DFT results

cubic Fr2KCrH6 (space group Fm-3m) was studied in DFT (r2SCAN), where its energy of formation equals -0.3 eV per atom.
Within DFT (r2SCAN), CaZn5 (space group P6/mmm) is found to have a bulk modulus of 73 GPa.
tetragonal Ti2MnPt (space group P4/mmm) was studied in DFT (r2SCAN), where its unscreened plasma energy of free electrons equals 5.34 eV, its least unscreened plasma energy over polarisations equals 4.97 eV, its lowest plasmon equals 13.57 eV, its plasmonic quality −ε1/ε2 at 633 nm equals 0.27, its sunlight absorbed by an opaque piece equals 37 % and its daylight through a 10 nm film equals 34 %.
Within DFT (r2SCAN), La2NiZn5 (space group Cmcm) is found to have a states at the Fermi level per eV per atom of its element (La 5d) of 1.06, a states at the Fermi level per eV per atom of its element (La 4f) of 0.12, a states at the Fermi level per eV per atom of its element (Ni 3d) of 0.39 and a states at the Fermi level per eV per atom of its element (Zn 3d) of 0.009.
Within DFT (r2SCAN), orthorhombic CsOH (space group Pnma) is found to have a bulk modulus of 22 GPa.
orthorhombic GdNiIn2 (space group Cmcm) was studied in DFT (r2SCAN), where its net moment equals 1.8 μB per atom.
Within DFT (r2SCAN), tetragonal Sc4Co (space group I41/amd) is found to have a wavelength (dip in reflectance) of 670 nm and a reflectance (dip in reflectance) of 49 %.
hexagonal Ca3PdGa3Si2 (space group P-62m) was studied in DFT (r2SCAN), where its states at the Fermi level per eV per atom of its element (Ca 3d) equals 0.23, its states at the Fermi level per eV per atom of its element (Pd 4d) equals 0.089, its states at the Fermi level per eV per atom of its element (Ga 4s) equals 0.056, its states at the Fermi level per eV per atom of its element (Ga 4p) equals 0.28 and its states at the Fermi level per eV per atom of its element (Si 3p) equals 0.30.